DFT results

Task: estimate the r2SCAN ΔSCF on r2SCAN+rVV10 geometries result for a C atom (bonded to 2 H, C and Ru; one of 2 alike) of intact adsorbed tricarbonyl(2,3-dimethylbutadiene)ruthenium on bare Ru(0001) (coverage 0.99 per nm²) (remark: not checked against measurements; at best metastable, as a reacted form is lower; a charge-transfer final state, so the main line may lie higher).
Answer: core-level C 1s binding-energy shift (relative to C bonded to 2 H, C and Ru in gaseous Ru(dmbd)(CO)3, after adding the adsorbate-free surface's work function) -1.10 eV and final-state (screening) part of the C 1s shift (relative to C bonded to 2 H, C and Ru in gaseous Ru(dmbd)(CO)3, after adding the adsorbate-free surface's work function) -1.97 eV

Q: What does PBEsol ΔSCF on r2SCAN+rVV10 geometries give for a C atom (in C3H9OSi; bonded to 3 H and Si; one of 2 alike) of the adsorbed product of the step O-SiMe3* + H2O2 → O-SiMe2(OMe)* + H2O (earlier: SiMe3(NMe2) binds at O-H and loses NMe2 as HNMe2) on (101)-oriented α-cristobalite SiO₂ with a single-silanol surface concentration of 4.9 × 10¹⁴ cm⁻² (at a coverage of 0.61/nm²) (remark: not checked against measurements; the product may have lower forms)?
A: The ΔBE(C 1s) vs. C bonded to 3 H and 1 Si in Me3SiNMe2(g) is 0.13 eV.

Task: estimate the HSE06 ΔSCF on r2SCAN+rVV10 geometries result for a C atom (in C5H13O2Si; bonded to 2 H and 2 C) of the adsorbed product of the step O-H* + Si(nPr)(OMe)3 → O-Si(nPr)(OMe)2* + MeOH on hydroxylated monoclinic HfO₂ (1̄11) facet with 2.3 terminal OH and 2.3 μ-OH groups per nm² (at a coverage of 0.76/nm²) (remark: not checked against measurements; the product may have lower forms).
Answer: core-level C 1s binding-energy shift (relative to C bonded to 2 H and 2 C in gaseous Si(nPr)(OMe)3) -0.86 eV

Q: What does r2SCAN ΔSCF on r2SCAN+rVV10 geometries give for a C atom (in C2H6Ga; bonded to 3 H and Ga) of the adsorbed product of the step GaMe3 → GaMe2* + Me* on bare Mo(110) (coverage 0.89 per nm²) (remark: not checked against measurements; the product may have lower forms)?
A: The ΔBE(C 1s) vs. C bonded to 3 H and Ga in GaMe3(g) (adsorbate-free surface work function added) is -1.50 eV, the initial-state part of the C 1s shift (relative to C bonded to 3 H and Ga in gaseous GaMe3, after adding the adsorbate-free surface's work function) is 0.85 eV and the final-state (screening) part of the C 1s shift (relative to C bonded to 3 H and Ga in gaseous GaMe3, after adding the adsorbate-free surface's work function) is -2.35 eV.

Task: estimate the PBEsol ΔSCF on HSE06 geometries result for a C atom (bonded to 1 H at 1.09 Å and 3 Si at 1.86 to 1.87 Å; 0.8 Å into the 4H-SiC from the interface at the C face (000-1) of 4H-SiC) in a stack of polar-face SiO₂/4H-SiC interface model 2 (remark: atoms' shifts narrowly missed their lab check; one small model of the interface).
Answer: E_B − ⟨E_B⟩ for C 1s (average taken inside the 4H-SiC) 0.21 eV, initial-state contribution to the C 1s core-level shift relative to the mean line inside the 4H-SiC -0.18 eV and final-state part of the C 1s CLS (vs. 4H-SiC interior mean) 0.39 eV

Q: What does HSE06 ΔSCF on r2SCAN+rVV10 geometries give for a C atom (in C4H12NSi; bonded to N and 3 C) of the adsorbed product of the step N-H* + SiH2(NHtBu)2 → N-SiH2(NHtBu)* + tBuNH2 on β-Si₃N₄ (0001) with surface densities of 6.0 nm⁻² for NH₂ and 6.0 nm⁻² for NH (at a coverage of 0.67/nm²) (remark: not checked against measurements; the product may have lower forms)?
A: The core-level C 1s binding-energy shift (relative to C bonded to N and 3 C in gaseous SiH2(NHtBu)2) is -0.87 eV.

Task: estimate the PBEsol ΔSCF on r2SCAN+rVV10 geometries result for a C atom (bonded to 3 H and C; one of 3 alike) of intact adsorbed InEt3 on surface-hydroxylated (0001) α-Al₂O₃ (areal density of bridging OH = 15.3 nm⁻²) (at a coverage of 0.73/nm²) (remark: not checked against measurements).
Answer: core-level C 1s binding-energy shift (relative to C bonded to 3 H and C in gaseous InEt3) -1.36 eV

Q: What does HSE06 ΔSCF on r2SCAN+rVV10 geometries give for a C atom (in CH3Al; bonded to 3 H and Al) of reacted AlHMe2 (split into CH4Al (on Si) and CH3 (on Si)) on bare Si(100), with buckled dimers (p(2×2)) (coverage 0.85 per nm²) (remark: not checked against measurements; other products may be lower)?
A: The core-level C 1s binding-energy shift (relative to C bonded to 3 H and Al in gaseous AlHMe2) is -0.91 eV.

Task: estimate the RPBE ΔSCF on r2SCAN+rVV10 geometries result for a C atom (bonded to N and 2 C; C-N 1.35 Å, C-C 1.39 to 1.41 Å) of intact adsorbed benzotriazole on p(2×2)-O/Ir(111) (0.25 ML, fcc hollow) (at a coverage of 0.98/nm²) (remark: not checked against measurements).
Answer: core-level C 1s binding-energy shift (relative to C bonded to N and 2 C in gaseous benzotriazole, 1.36, 1.39 and 1.41 Å from its heavy neighbours, after adding the adsorbate-free surface's work function) -0.41 eV

Q: What does HSE06 ΔSCF on r2SCAN+rVV10 geometries give for a C atom (in C4H10Al; bonded to 2 H, C and Al; C-C 1.54 Å, C-Al 2.01 Å) of reacted AlEt3 (split into C4H10Al (on O) and C2H5 (on Ga)) on amorphous InGaZnO4 with 6.9 OH per nm² (coverage 0.86 per nm²) (remark: not checked against measurements; one small patch, and a learned potential made the glass; the surface is metastable, as it has a lower form; other products may be lower)?
A: The C 1s binding energy minus that of C with bonds to 2 H, C and Al in triethylaluminium vapour is -0.92 eV.

Task: estimate the r2SCAN ΔSCF on r2SCAN+rVV10 geometries result for a C atom (in C2H3O2; bonded to 3 H and C) of reacted acetic acid (split into C2H3O2 (on Zr) and H (on O)) on OH-terminated m-ZrO₂(1̄11) (4.5 bridging OH nm⁻²) (at a coverage of 0.75/nm²) (remark: not checked against measurements; other products may be lower).
Answer: ΔBE(C 1s) vs. C bonded to 3 H and C in AcOH(g) -1.48 eV, initial-state contribution to the C 1s core-level shift relative to C bonded to 3 H and C in gas-phase AcOH 0.05 eV and relaxation contribution to the C 1s chemical shift, referenced to carbon bonded to 3 H and one C in the free AcOH molecule -1.53 eV